Computed values

* Mn6PbGaC2 (space group P4/mmm): WC net magnetic moment μ 0.95 μB per atom
* alpha2-trititanium aluminide: r²SCAN enthalpy of formation -0.31 eV per atom [experiment: formation enthalpy -101.2 kJ/mol (from fcc Al and alpha-Ti)]
* ordered W0.5Mo0.5O3 (space group Pmm2, no. 25), under biaxial strain of -2.4% in the (001) plane: PET-OMat-S (machine-learned potential) energy relative to the unstrained structure 22.17 meV atom⁻¹, mean biaxial stress (tension positive) -10.02 GPa
* Rb3SbSe4 (space group I-42m): PET-OMat-S (machine-learned potential) Hill-averaged shear modulus GH 2.00 GPa, VRH Young's modulus 5.68 GPa, elastic tensor component C11 16.02 GPa, elastic tensor component C12 9.56 GPa, elastic tensor component C13 10.81 GPa, elastic tensor component C33 13.08 GPa
* Sr2HfSnO6 (space group I4/m, no. 87): GGA-PBEsol enthalpy of formation -2.88 eV per atom
* CeCdCuO4 (space group I4mm), +1.5% uniaxial strain along [110]: r²SCAN unit-cell parameter a 3.895 Å, lattice constant c 11.65 Å, ρ_calc 7.143 g/cm^3, mean distance to the closest neighbouring atom 2.126 Å, shortest center-to-vertex distance in the Cu coordination polyhedron 1.951 Å, longest Cu–X distance (X = first-shell neighbor) 1.951 Å
* LiFe6Ga4 (space group R-3m, no. 166): MACE-MPA-0 (machine-learned potential) Hill-averaged shear modulus GH 49.88 GPa, VRH Young's modulus 130.3 GPa, elastic tensor component C11 191.9 GPa, elastic tensor component C12 92.39 GPa, elastic tensor component C13 49.65 GPa, elastic tensor component C33 243.4 GPa
* Ba2Zn3As2O2 (space group I4/mmm), +3% biaxial strain in the (100) plane: PET-MAD-S 1.6 (machine-learned potential) atomic volume 20.0 Å^3/atom
* Bi2FeAlO6 (space group Pmm2, no. 25), under biaxial strain of +1% in the (001) plane: r2SCAN+rVV10 (remark: not the ground state) net magnetic moment μ 0.50 μB per atom
* TiVF6Cl2 (space group Fm-3m, no. 225): LAK calculated E_gap 0.00 eV
* Na4SnO3 (space group Cc, no. 9), under biaxial strain of -1.6% in the (100) plane: MACE-MPA-0+D3(BJ) (machine-learned potential) energy relative to the unstrained structure 2.007 meV atom⁻¹, mean biaxial stress (tension positive) -1.260 GPa
* KMgScN2 (space group P-4m2, no. 115), uniaxial [001] strain of +1.6%: GGA-PBEsol atomic volume 19.1 Å^3/atom
* NaScZn4As4 (space group P2/m, no. 10): GGA-PBEsol (remark: doubtful) Hill-averaged shear modulus GH 34.88 GPa, VRH Young's modulus 88.99 GPa, νH 0.275, speed of sound (longitudinal, polycrystalline) 4.534 km/s, vt (polycrystal) 2.524 km/s, θD from the mean sound velocity 313.2 K
* ordered Ge0.5Si0.5O2 (space group P2_1, no. 4): optB86b-vdW hole effective mass (harmonic mean over directions) 2.886 mₑ
* CuFeNbO4 (space group P4_322, no. 95): PBE+U atomic volume 13.2 Å^3/atom
* Mg2HfSiO6 (space group Cc, no. 9): HSE06@PBE calculated lowest direct bandgap 6.635 eV